Relaxed structures from a DFT study of these cases:
- Ag on Ru's site in RuSi (Pm-3m)
- Ag on Si's site in RuSi (Pm-3m)
- interstitial Ag in RuSi (Pm-3m)
- an added Ag atom in RuSi (Pm-3m)
- dissolved Ag in RuSi (Pm-3m)
- Ag migration by the interstitial mechanism in RuSi (Pm-3m)
- Ag migration by the vacancy mechanism in RuSi (Pm-3m)

They can include metastable forms and reference structures, such as a clean host or a free molecule. Learned potentials proposed many of the starting structures, and made any amorphous part.

The perfect supercell (54 Ru and 54 Si atoms), relaxed in r2SCAN:
108
Lattice="8.7422 0 8.7422 0 8.7422 8.7422 0 -8.7422 8.7422" pbc="T T T"
Ru 2.908 -0.001 2.914
Si 1.451 -1.458 4.371
Si 1.451 1.456 4.371
Ru 2.908 -2.915 5.828
Ru 2.908 -0.001 5.828
Ru 5.822 -0.001 5.829
Ru 2.908 2.913 5.829
Si 1.451 -4.372 7.285
Si 1.451 -1.458 7.285
Si 4.365 -1.458 7.285
Si 1.451 1.456 7.285
Si 4.365 1.456 7.285
Si 1.451 4.37 7.285
Ru 2.908 -5.829 8.743
Ru 2.908 -2.915 8.742
Ru 5.822 -2.915 8.743
Ru 2.908 -0.001 8.742
Ru 5.822 -0.001 8.742
Ru 8.736 -0.001 8.743
Ru 2.908 2.913 8.743
Ru 5.822 2.913 8.742
Ru 2.908 5.827 8.742
Si 1.451 -7.286 10.2
Si 1.451 -4.372 10.2
Si 4.365 -4.372 10.199
Si 1.451 -1.458 10.2
Si 4.365 -1.458 10.2
Si 7.279 -1.458 10.199
Si 1.451 1.456 10.199
Si 4.365 1.456 10.199
Si 7.279 1.456 10.2
Si 1.451 4.37 10.199
Si 4.365 4.37 10.2
Si 1.451 7.284 10.2
Ru 2.908 -5.829 11.657
Ru 5.822 -5.829 11.656
Ru 2.908 -2.915 11.656
Ru 5.822 -2.915 11.657
Ru 8.736 -2.915 11.657
Ru 2.908 -0.001 11.657
Ru 5.822 -0.001 11.657
Ru 8.736 -0.001 11.657
Ru 2.908 2.913 11.657
Ru 5.822 2.913 11.657
Ru 8.736 2.913 11.657
Ru 2.908 5.827 11.656
Ru 5.822 5.827 11.657
Si 4.365 -7.286 13.113
Si 1.451 -4.372 13.114
Si 4.365 -4.372 13.114
Si 7.279 -4.372 13.113
Si 1.451 -1.458 13.114
Si 4.365 -1.458 13.114
Si 7.279 -1.458 13.114
Si 1.451 1.456 13.114
Si 4.365 1.456 13.114
Si 7.279 1.456 13.114
Si 1.451 4.37 13.113
Si 4.365 4.37 13.114
Si 7.279 4.37 13.114
Si 4.365 7.284 13.113
Ru 5.822 -5.829 14.57
Ru 8.736 -5.829 14.57
Ru 2.908 -2.915 14.57
Ru 5.822 -2.915 14.571
Ru 8.736 -2.915 14.571
Ru 2.908 -0.001 14.571
Ru 5.822 -0.001 14.571
Ru 8.736 -0.001 14.571
Ru 2.908 2.913 14.571
Ru 5.822 2.913 14.571
Ru 8.736 2.913 14.571
Ru 5.822 5.827 14.571
Ru 8.736 5.827 14.571
Si 7.279 -7.286 16.028
Si 4.365 -4.372 16.028
Si 7.279 -4.372 16.027
Si 1.451 -1.458 16.028
Si 4.365 -1.458 16.028
Si 7.279 -1.458 16.028
Si 1.451 1.456 16.028
Si 4.365 1.456 16.027
Si 7.279 1.456 16.027
Si 4.365 4.37 16.027
Si 7.279 4.37 16.028
Si 7.279 7.284 16.028
Ru 8.736 -5.829 17.485
Ru 5.822 -2.915 17.485
Ru 8.736 -2.915 17.485
Ru 2.908 -0.001 17.485
Ru 5.822 -0.001 17.485
Ru 8.736 -0.001 17.485
Ru 5.822 2.913 17.485
Ru 8.736 2.913 17.485
Ru 8.736 5.827 17.485
Si 7.279 -4.372 18.942
Si 4.365 -1.458 18.942
Si 7.279 -1.458 18.942
Si 4.365 1.456 18.942
Si 7.279 1.456 18.942
Si 7.279 4.37 18.942
Ru 8.736 -2.915 20.399
Ru 5.822 -0.001 20.399
Ru 8.736 -0.001 20.399
Ru 8.736 2.913 20.399
Si 7.279 -1.458 21.856
Si 7.279 1.456 21.856
Ru 8.736 -0.001 23.313
